Calculated properties

scheelite-type ZrGeO4 was studied in GGA-PBEsol, where its lowest optical phonon at the zone centre (negative if imaginary) equals 159.3 cm⁻¹. Within GGA-PBEsol, AlFeB2O6 (space group R-3) (remark: not the ground state) is found to have a calculated band gap of 0.79 eV. Ti3RePd2 (space group P4/mmm) was studied in HSE06, where its density of states within about 0.2 eV of the Fermi level equals 0.507 states/eV per atom, its shear modulus (Hill average) equals 48.85 GPa, its Young's modulus (Hill average) equals 134.6 GPa, its elastic constant C11 equals 275.4 GPa, its elastic constant C12 equals 138.0 GPa and its elastic constant C13 equals 150.5 GPa. Within r²SCAN, Sc2In2AlN5 (space group C2/m) is found to have an energy of formation of -1.03 eV per atom.